cubic ZrTaNb₂ in Fm3̄m, #225; r2SCAN; minimum tantalum–niobium bond distance d_min 2.91 Å; minimum zirconium–niobium bond distance d_min 2.91 Å
monoclinic La₆NiTe₅ in C2/m, #12; r²SCAN+rVV10; minimum lanthanum–nickel bond distance d_min 2.91 Å; minimum lanthanum–tellurium bond distance d_min 3.21 Å
monoclinic CoSeCl in P2₁/m, #11; r²SCAN+rVV10; minimum cobalt–selenium bond distance d_min 2.31 Å; minimum cobalt–chlorine bond distance d_min 2.35 Å
rhombohedral InZrS₂ in R3m, #160; r2SCAN; minimum zirconium–sulfur bond distance d_min 2.57 Å; minimum indium–sulfur bond distance d_min 3.31 Å
monoclinic Mg₃Ga₇ in C2/m, #12; r2SCAN; minimum magnesium–gallium bond distance d_min 2.86 Å; nearest-neighbour spacing d(Ga–Ga) 2.88 Å
Er3Ru4Si12 in Cmce; r2SCAN; minimum ruthenium–silicon bond distance d_min 2.31 Å; minimum erbium–silicon bond distance d_min 2.95 Å
Co2Al in P-3m1; r2SCAN; minimum cobalt–aluminum bond distance d_min 2.43 Å; nearest-neighbour spacing d(Co–Co) 2.45 Å
rhombohedral CsCeZn₂Br₈ in R3̄, #148; r²SCAN+U; minimum zinc–bromine bond distance d_min 2.32 Å; minimum cerium–bromine bond distance d_min 2.93 Å; minimum cesium–bromine bond distance d_min 3.99 Å